Crystal  Space group  Case  Method  Remark  Result
gas-phase protolysis Ru(acac)2(CO)2 + N2H4 → Ru(NH2NH)(acac)(CO)2 + Hacac  -  Hacac: acetylacetone (enol), acac: acetylacetonate  transition-state theory with Eckart tunneling on PBE0-D3(BJ)//ωB97X-D3(BJ)  the same calculation in ωB97M-V missed its lab check on rates  log10 of the rate constant in cm³ molecule⁻¹ s⁻¹ (100 °C, high-pressure limit) -27.1; log10 of the rate constant in cm³ molecule⁻¹ s⁻¹ (200 °C, high-pressure limit) -24.5; log10 of the rate constant in cm³ molecule⁻¹ s⁻¹ (300 °C, high-pressure limit) -22.7; log10 of the rate constant in cm³ molecule⁻¹ s⁻¹ (400 °C, high-pressure limit) -21.5
Hf(NH2)F* dissociation into HfF* and NH2* on the Hf/N-terminated HfN(100) surface  -  -  harmonic transition-state theory on rev-vdW-DF2  this method missed its lab check on barriers  log10 of the forward rate constant in s⁻¹ (200 °C) -3.5; log10 of the forward rate constant in s⁻¹ (300 °C) -0.7; log10 of the forward rate constant in s⁻¹ (400 °C) 1.3; log10 of the backward rate constant in s⁻¹ (300 °C, per site at unit coverages) 11.6
amorphous Ga-Zn oxide (Ga:Zn = 1:5)  -  O atom (bonded to 1 Ga and 2 Zn; 2.86 Å from the defect) at an O vacancy (charge 0; the missing O was bonded to 1 Ga and 2 Zn; nearest metals Ga at 1.5 Å, Zn at 1.5 Å, Zn at 2.2 Å, Zn at 3.2 Å and Zn at 3.6 Å)  r2SCAN  such values missed their lab check; a learned potential made the glass  quadrupole coupling C_Q of ¹⁷O 4.48 MHz; field-gradient asymmetry η 0.28
a-InGaZnO (In:Ga:Zn = 4:1:1)  -  Zn atom (neighbours O at 1.98, 1.98, 2.03 and 2.05 Å; nearest metal Zn at 3.04 Å; 2.46 Å from the defect) at an O vacancy (charge +2; the missing O was bonded to 3 In and 2 Zn; nearest metals In at 2.3 Å, Zn at 2.5 Å, In at 2.5 Å, Zn at 2.5 Å and In at 2.6 Å)  LAK ΔSCF on r2SCAN geometries  not checked against measurements; a learned potential made the glass; includes a lasting rearrangement of the glass; without the cell's charged background, about 0.2 eV higher per unit of positive charge  core-level Zn 2p binding-energy shift (relative to its element's mean in the defect-free film) 0.19 eV
monolayer H-MoTe2 on a polar monolayer of α-In2Se3  -  2×2 on √3×√3 cells, rotated by 30°, the polar layer strained to fit, as the polar layer's dipole switches from away from H-MoTe2 to toward it  optB86b-vdW  not checked against measurements; rough, as the gap is nearly or fully closed; sensitive to the choice of valence shells  change in energy 1.71 meV/Å²
BeSe  F-43m  in tension along [100], other stresses relaxed  r2SCAN  -  true tensile stress (at 1% tensile strain) 1.06 GPa; true tensile stress (at 2.5% tensile strain) 2.68 GPa; true tensile stress (at 5% tensile strain) 5.46 GPa; true tensile stress (at 7.5% tensile strain) 8.30 GPa; true tensile stress (at 10% tensile strain) 11.1 GPa; true tensile stress (at 12.5% tensile strain) 13.9 GPa
Pt-for-Nb substitution in amorphous NbN  -  arithmetic mean over sites  r2SCAN  not checked against measurements; a learned potential made the glass; some hops don't start from their lowest state; some hops end in hardly any well; sites were chosen for an easy hop of the host's atom  barrier to hop into a neighbouring Nb vacancy 0.83 eV
reaction MoO2(acac)2* → MoO2(acac)* + acac* on Mo(110) precovered with 9.1 CO per nm²  -  1.75 nm² cell, acac: acetylacetonate  optB88-vdW//rev-vdW-DF2  the same calculation in rev-vdW-DF2 missed its lab check on clean surfaces' barriers; DFT didn't follow the whole path  activation barrier from the adsorbed reactant 1.47 eV; energy of the transition state relative to the gas-phase reactant -2.47 eV; energy of the transition state less that on the clean surface, both relative to the gas 3.44 eV
reaction Ir(MeCp)(cod)* → Ir(cyclo[C(CH2)CHCHCHCH])(cod)* + H* on Ir(111) precovered with 5.6 CO per nm²  -  1.61 nm² cell, cod: 1,5-cyclooctadiene  r2SCAN+rVV10//rev-vdW-DF2  the same calculation in rev-vdW-DF2 missed its lab check on clean surfaces' barriers  activation barrier from the adsorbed reactant 0.64 eV; energy of the transition state less that on the clean surface, both relative to the gas 0.28 eV
a-InGaZnO (In:Ga:Zn = 1:4:1)  -  In atom (bonded to 6 O; 3.99 Å from the defect) at interstitial H (charge -1; as a hydroxyl; nearest metals Ga at 2.4 Å, Ga at 2.5 Å, In at 2.5 Å, Ga at 3.3 Å and Ga at 3.5 Å)  r2SCAN  not checked against measurements; a learned potential made the glass; the structure isn't a minimum in HSE06; metals trap two of the electrons, and in HSE06 such forms are almost never as stable as charge +1; includes a lasting rearrangement of the glass; without the cell's charged background, about 0.2 eV higher per unit of positive charge; with the core hole its sign may differ  initial-state In 1s binding-energy shift (relative to its element's mean in the defect-free film) -0.28 eV; initial-state In 1s binding-energy shift (relative to the same atom without the defect) -0.07 eV
reaction Ru(Me-amd)2(CO)2* → Ru(Me-amd)2(CO)* + CO* on Ru(0001) precovered with 1.3 Me-amd per nm²  -  1.59 nm² cell, Me-amd: N,N'-dimethylacetamidinate  optB88-vdW//rev-vdW-DF2  the same calculation in rev-vdW-DF2 missed its lab check on clean surfaces' barriers; the search may have missed a lower arrangement of the layer; the clean surface was searched harder than the layer  energy of the transition state less that on the clean surface, both relative to the gas 0.20 eV
Nb4N3  I4/mmm  Y migration by the vacancy mechanism, on Nb's site, paired with a vacancy of Nb, rich limits set by the pure elements or spontaneous vacancies, ignoring other compounds  optB86b-vdW on r2SCAN geometries  the same calculation in r2SCAN missed its lab check; diffusion in real samples may be far faster  activation energy of diffusion with equilibrium vacancies (Nb-rich) 5.86 eV; activation energy of diffusion with equilibrium vacancies (N-rich) 3.85 eV
gas-phase dissociative ionization e⁻ + TeCl(OtBu) → TeCl⁺ + OtBu + 2 e⁻  -  -  B2GP-PLYP-D3(BJ)//ωB97X-D3(BJ)  not checked against measurements  thermochemical threshold energy at 0 K 11.19 eV
amorphous Ga-Zn oxide (Ga:Zn = 1:2)  -  O atom (bonded to 1 Ga and 3 Zn; 3.04 Å from the defect) at interstitial H (charge -1; as H on metal; nearest metals Zn at 1.6 Å, Zn at 1.7 Å, Zn at 2.0 Å, Zn at 2.7 Å and Zn at 3.4 Å)  r2SCAN  not checked against measurements; a learned potential made the glass; usually not the lowest form at this charge; without the cell's charged background, about 0.2 eV higher per unit of positive charge; with the core hole its sign may differ  initial-state O 1s binding-energy shift (relative to its element's mean in the defect-free film) 0.31 eV; initial-state O 1s binding-energy shift (relative to the same atom without the defect) 0.13 eV
SiH4 adsorbed on Ru/Si-terminated CsCl-type RuSi(110) precovered with 6.2 CO per nm²  -  slab area 0.97 × 10⁻¹⁴ cm² per cell  rev-vdW-DF2  it may split as it lands  net Bader charge on the adsorbate 0.08 e; work function change on adsorption -0.26 eV; highest harmonic wavenumber of the adsorbate 2150 cm-1
4H-SiC  -  Si-site Mg next to C-site N, 4H polytype, charge +1, spin 1, on the hexagonal site of C and the quasi-cubic site of Si, about Cs symmetry, nucleus: Si with 4 C at 1.85 to 1.88 Å, 1.85 Å from the atom with the most spin, mean of 2 alike, the lower in isotropic coupling's size of 2 such  PBEsol on HSE06 geometries  -  net spin on the atom (in its Voronoi cell) 0.009 electrons